First-principles data

When Mg2ZrTaN4 (Cmmm, No. 65) is calculated with PET-OMat-S (machine-learned potential), the configurational energy (P2/m ordering taken as zero) is -12.26 meV per atom. When YScTl2Se4 (P1, No. 1) is calculated with HSE06 (remark: doubtful: it includes the strain energy of another functional's geometry), the configurational energy (P2/m ordering taken as zero) is -2.490 meV per atom. We ran LDA (VWN) on Ca2AgSbS4 (Imma, No. 74) (Imma order with 62% unlike pairs) (remark: doubtful: it includes the strain energy of another functional's geometry) and found that its configurational energy (P2/m ordering taken as zero) is -21.41 meV per atom. We ran r2SCAN on SrCaPb2Te4 (Imma, No. 74) (Imma order with 46% unlike pairs) and found that its configurational energy (P2/m ordering taken as zero) is 0.067 meV per atom. When LiNaBi2Te4 (Imma) (Imma order with 46% unlike pairs) is calculated with LDA (remark: doubtful: it includes the strain energy of another functional's geometry), the configurational energy (P2/m ordering taken as zero) is -0.453 meV per atom. We ran PBEsol on Pb4SSe2Te (Cmmm, No. 65) and found that its configurational energy (P2/m ordering taken as zero) is -16.27 meV per atom. We ran PET-MAD-S 1.6 (machine-learned potential) on TaNbC2 (P2/m, No. 10) (P4/mmm order) and found that its configurational energy (P2/m ordering taken as zero) is 4.042 meV per atom. We ran OFR2 on Ni2Co3RuSi4 (C2/m, No. 12) (remark: doubtful: it includes the strain energy of another functional's geometry) and found that its configurational energy (P2/m ordering taken as zero) is -14.78 meV per atom. When SrMgNiPdSi2 (P21/m, No. 11) is calculated with HSE06 (remark: doubtful: it includes the strain energy of another functional's geometry), the configurational energy (P2/m ordering taken as zero) is 0.419 meV per atom. We ran r2SCAN on TiV2CrN4 (Imma, No. 74) (Imma order with 62% unlike pairs) (remark: doubtful: it includes the strain energy of another functional's geometry) and found that its configurational energy (P2/m ordering taken as zero) is 49.91 meV per atom. When InSbSe4 (P2/c, No. 13) is calculated with HISS (remark: doubtful: it includes the strain energy of another functional's geometry), the configurational energy (P2/m ordering taken as zero) is -89.02 meV per atom. When HfZrTiN3 (Cm, No. 8) is calculated with PET-MAD-S 1.6 (machine-learned potential), the configurational energy (P2/m ordering taken as zero) is -3.297 meV per atom. We ran PET-OMat-S (machine-learned potential) on La4BiAs2Te (Cmmm, No. 65) and found that its configurational energy (P2/m ordering taken as zero) is 64.76 meV per atom. When Cd2HfZrN4 (Imma, No. 74) (Imma order with 62% unlike pairs) is calculated with HISS+SOC (remark: doubtful: it includes the strain energy of another functional's geometry), the configurational energy (P2/m ordering taken as zero) is 130.2 meV per atom. We ran r2SCAN on CoPtSe4 (P2/c, No. 13) (remark: doubtful: it includes the strain energy of another functional's geometry) and found that its configurational energy (P2/m ordering taken as zero) is -1.710 meV per atom. We ran HSE06+D3 on ZrPtS4 (P-1, No. 2) and found that its configurational energy (P2/m ordering taken as zero) is -36.87 meV per atom. When La4GeAsSe2 (Cmmm, No. 65) is calculated with SevenNet-0 (machine-learned potential), the configurational energy (P2/m ordering taken as zero) is 8.919 meV per atom. When Y4SiPTeSe (Imma, No. 74) (C2/m order with 100% unlike pairs) is calculated with r²SCAN+SOC (remark: doubtful: it includes the strain energy of another functional's geometry), the configurational energy (P2/m ordering taken as zero) is 74.57 meV per atom. When Sr4As2ClBr (P-1) (P-1 order) is calculated with HSE06, the configurational energy (P2/m ordering taken as zero) is -0.263 meV per atom. We ran PBEsol on Rb2PbHfSe4 (P-1, No. 2) (P-1 order) and found that its configurational energy (P2/m ordering taken as zero) is -25.75 meV per atom. We ran B1WC on Ba2SrCaS4 (Imma) (remark: doubtful: it includes the strain energy of another functional's geometry) and found that its configurational energy (P2/m ordering taken as zero) is 0.089 meV per atom. We ran HSE06+D3(BJ) on HfZr2PtSe8 (P1, No. 1) (remark: doubtful: it includes the strain energy of another functional's geometry) and found that its configurational energy (P2/m ordering taken as zero) is 17.32 meV per atom. When Au4SnGeSb2 (Imma) (Imma order with 46% unlike pairs) is calculated with HSE06 (remark: doubtful: it includes the strain energy of another functional's geometry), the configurational energy (P2/m ordering taken as zero) is 2.063 meV per atom. We ran PET-OMat-S (machine-learned potential) on Cr2TaNbC4 (Cmmm, No. 65) and found that its configurational energy (P2/m ordering taken as zero) is 35.29 meV per atom. We ran r²SCAN-L on LaScPd2InGa (Cm, No. 8) (remark: doubtful: it includes the strain energy of another functional's geometry) and found that its configurational energy (P2/m ordering taken as zero) is 6.237 meV per atom. When Sc5Ga3N8 (Cmm2, No. 35) is calculated with vdW-DF-cx (remark: doubtful: it includes the strain energy of another functional's geometry), the configurational energy (P2/m ordering taken as zero) is -1.428 meV per atom. When Li2CdPbO4 (Cmmm) is calculated with r2SCAN, the configurational energy (P2/m ordering taken as zero) is 8.237 meV per atom. We ran HSE12s on Cs2CaSnO4 (P1, No. 1) (remark: doubtful: it includes the strain energy of another functional's geometry) and found that its configurational energy (P2/m ordering taken as zero) is 0.062 meV per atom. We ran vdW-DF-cx on KRb2Ag3O6 (C2/m, No. 12) (C2/m order with 33% unlike pairs) (remark: doubtful: it includes the strain energy of another functional's geometry) and found that its configurational energy (P2/m ordering taken as zero) is 0.366 meV per atom. When TaTiNbMo3 (P21/m) is calculated with LDA (remark: doubtful: it includes the strain energy of another functional's geometry), the configurational energy (P2/m ordering taken as zero) is -1.991 meV per atom. We ran LDA on TiPtO4 (Immm, No. 71) (remark: doubtful: it includes the strain energy of another functional's geometry) and found that its configurational energy (P2/m ordering taken as zero) is 16.22 meV per atom. When Cs2CdPbO4 (P1, No. 1) is calculated with HSE06 (remark: doubtful: it includes the strain energy of another functional's geometry), the configurational energy (P2/m ordering taken as zero) is 7.692 meV per atom.